r2SCAN + a Boltzmann size-effect model predicts that β′-ZnAu (J ∥ [001] on (110), single crystal, Fuchs-Sondheimer-type diffuse surfaces with p = 0) (remark: not checked against measurements; its bulk resistivity comes from a calculation that missed its lab check; the phonons aren't converged; the lattice has imaginary phonons at 295 K in one or more functionals) has a thin-film resistivity at 295 K (5 nm thick) of 17.4 μΩ cm, a thin-film resistivity at 295 K (10 nm thick) of 14.3 μΩ cm and a thin-film resistivity at 295 K (20 nm thick) of 12.5 μΩ cm.
RPBE//r2SCAN+rVV10 predicts that the etch step (*Si)SiCl3 + HCl(g) → *SiH + SiCl4(g) (HCl breaking the last Si-Si back bond; once the site has reacted with 2 HCl) on (110) surface of silicon with every outermost atom terminated by a single hydrogen atom (in-plane cell area of 1.25 nm²) (remark: not checked against measurements; may include the relief of strain in an etched pit) has a reaction energy (from the separated reactants to the separated products) of -4.16 eV.
r2SCAN on HSE06 geometries gives a Sb dopant on a Si site in β-Si3N4 in P63/m (charge 0, spin 1/2, about Cs symmetry, nucleus: Si with 4 N at 1.70 to 1.73 Å, 3.23 Å from the atom with the most spin) (remark: this charge is never the stable one) a net spin on the atom (in its Voronoi cell) of 0.006 electrons.
rev-vdW-DF2 predicts that SiCl3F on Ni-terminated δ-Ni2Si(100), axes b < a < c has a zero-point energy change on adsorption of 0.02 eV, a net Bader charge on the adsorbate of -0.01 e, a work function change on adsorption (one adsorbate per 1.05 nm²) of -0.52 eV and a highest harmonic wavenumber of the adsorbate of 897 cm-1.
optB88-vdW on rev-vdW-DF2 geometries predicts that an ordered monolayer of the sulfonic acid C10H5F17O3S (R-SO3H → RSO3* + ½ H2, R = 1H,1H,2H,2H-perfluorodecyl) on clean W(110) (3.54 × 10¹⁴ molecules/cm², 1 per cell) (remark: not checked against measurements) has a reaction energy per molecule (from the uncoated surface and the gas, negative if favourable) of -3.61 eV.
transition-state theory on rev-vdW-DF2//r2SCAN+rVV10 gives the reaction O-[C10H23Si]* + MoCl5 → O-MoCl4* + [C10H23Si]Cl at a full inhibitor layer of (dimethylamino)dimethyl(octyl)silane (bound by SiMe2(nOct)(NMe2) + H* → SiC10H23* + C2H7N; 2.7 per nm²), less one molecule per cell, on amorphous Al2O3 film surface with an areal OH density of 7.2/nm² (10 Pa gas pressure, 1.11 nm² cell) (remark: not checked against measurements; an unconfirmed saddle; energies may be too low, as the slab itself rearranged; one patch of a glass that a learned potential made; the separated products may be too high; the slab has a lower form; with estimated vibrations) a log10 of the net rate per site in s⁻¹, ignoring competing reactions (250 °C) of -4.8, a log10 of the net rate per site in s⁻¹, ignoring competing reactions (400 °C) of -4.1 and a log10 of the net rate per site in s⁻¹, ignoring competing reactions (550 °C) of -3.6.
r2SCAN+rVV10 predicts that rutile TiO2 with 2 Sc for Ti and 1 O vacancy in 8 formula units (lowest arrangement found, stress-free, space group Imm2, the ideal rutile cell's axes a ≤ b) (remark: not checked against measurements; undoped rutile TiO2 comes out much too soft; includes local shifts around the defects) has a mean polar displacement of Ti along a of 0.054 Å, a mean polar displacement of Ti along b of 0.054 Å, a mean polar displacement of Ti along c of 0.000 Å and an ionic polarization from formal charges of 7.6 μC/cm².
RPBE gives Ag dopant at the fcc-Cu Σ17[001](410) STGB (Γ = 1/0.79 atoms/nm²) (remark: only its sign in r2SCAN was checked against measurements) a Rice-Wang change in the work of separation per solute atom (negative if embrittling) (solute left where the cleavage finds it) of 0.11 eV.
HSE06 ΔSCF on r2SCAN+rVV10 geometries predicts that an N atom (bonded to H and 2 C, and to Si of the surface) of intact adsorbed HNMe2 on α-cristobalite SiO2(101) with 4.9 F per nm² (coverage 0.61 per nm²) (remark: not checked against measurements) has a core-level N 1s binding-energy shift (relative to N bonded to H and 2 C in gaseous HNMe2) of 2.18 eV.
r2SCAN+rVV10 gives a C atom (bonded to 3 H and C; one of 2 alike) of gaseous diethylamine (HNEt2) (free molecule) a bond length C-H of 1.09 Å and a bond length C-C of 1.52 Å.
DLPNO-CCSD(T)/CBS//B3LYP-D4 plus ωB97M-V/SMD solvation gives the aq. reaction yielding BH2(NH2) + Si(OH)3(OP(O)(OH)2) from Si(OH)3(NHBH2) + H3PO4 (non-ionized species at 1 mol·L⁻¹ in pure water, solvent not modeled explicitly) (remark: checked against only a few measurements) a Gibbs energy of reaction at 25 °C of -50.2 kJ/mol.
PBE0-D3(BJ) gives the gas-phase reaction Mg(OEt)2 + H2O → Mg(OH)(OEt) + EtOH a magnitude of the transition state's imaginary frequency of 792 cm-1, a O-H distance in the transition state (breaking bond) of 1.193 Å, a Mg-O distance in the transition state (breaking bond) of 1.934 Å, a O-H distance in the transition state (forming bond) of 1.235 Å and a Mg-O distance in the transition state (forming bond) of 1.963 Å.
scalar-relativistic r2SCAN predicts that a free pair of neutral sodium and iron atoms (μ < 0 if Fe is δ−, lowest-energy electronic solution found) has a dipole moment (1 Å apart) of -2.66 D, a dipole moment (1.1 Å apart) of -3.00 D, a dipole moment (1.2 Å apart) of -2.67 D, a dipole moment (1.3 Å apart) of -2.47 D, a dipole moment (1.4 Å apart) of -3.31 D and a dipole moment (1.5 Å apart) of -3.12 D.
B2GP-PLYP-D3(BJ)//ωB97X-D3(BJ) gives the gas-phase dissociative ionization e⁻ + ZrBr2 → ZrBr⁺ + Br + 2 e⁻ (remark: not checked against measurements) a thermochemical threshold energy at 0 K of 11.23 eV.
harmonic transition-state theory on r2SCAN+rVV10//rev-vdW-DF2 predicts that the fragmentation of adsorbed MoO(OH)Cl2 into MoOCl2 and OH adspecies on Si-terminated Mo3Si(110) (remark: the same calculation in rev-vdW-DF2 missed its lab check on barriers) has a log10 of the forward rate constant in s⁻¹ (200 °C) of 8.3, a log10 of the forward rate constant in s⁻¹ (300 °C) of 9.2, a log10 of the forward rate constant in s⁻¹ (400 °C) of 9.8 and a log10 of the backward rate constant in s⁻¹ (300 °C, per site at unit coverages) of 8.7.
PBE0-D3(BJ)/SMD//B3LYP-D4 predicts that aqueous-phase Si–H bond scission by H2O with HF assistance in the Si model cluster Si(SiH3)3-H (extra explicit waters: 3, etchant: 1 M, mechanism: associative) (remark: this method missed its lab check) has a Gibbs energy of the reactant complex relative to the separated reactants (25 °C) of 29.6 kJ/mol, a Gibbs energy of the first transition state relative to the separated reactants (Si-O forms and 2 H transfers, 25 °C) of 129.4 kJ/mol, a Gibbs energy of the intermediate relative to the separated reactants (adduct, 25 °C) of 125.8 kJ/mol and a Gibbs energy of the product complex relative to the separated reactants (25 °C) of -5.4 kJ/mol.